Simulation summary

DFT (r2SCAN) gives GaAl2N3 (P4/nmm) (at a pressure of 10 GPa) (remark: without LO-TO splitting) a highest phonon wavenumber at q = 0 (without LO–TO splitting) of 861 1/cm. DFT (PBEsol) gives Z-phase NbCrN (uniaxially strained by -2% along [001]) (remark: without LO-TO splitting) a highest phonon wavenumber at q = 0 (without LO–TO splitting) of 628 1/cm. DFT (PBEsol) gives RuRhPtAl3 (Amm2) (remark: without LO-TO splitting) a highest phonon wavenumber at q = 0 (without LO–TO splitting) of 349 1/cm. DFT (r2SCAN) gives YScAl2O6 (R-3) (remark: without LO-TO splitting) a highest phonon wavenumber at q = 0 (without LO–TO splitting) of 699 1/cm.